* Rh thermal ALD on Rh(111) (precursor: RhCp(1,3-butadiene), reactant: O3), doses: 10 Pa for 2 s then 100 Pa for 10 s, with 5 s purges: a mean-field microkinetic model on optB88-vdW//rev-vdW-DF2 (worse than guessing on published processes) (remark: this model missed its lab check; the precursor already loosens a ligand as it lands; the model has no sink for the precursor's carbon, so any that stays limits growth; self-limited growth) net Rh gain per ALD cycle at a substrate temperature of 200 °C 2.9 atoms/nm², net Rh gain per ALD cycle at a substrate temperature of 300 °C 3.1 atoms/nm², net Rh gain per ALD cycle at a substrate temperature of 400 °C 2.9 atoms/nm²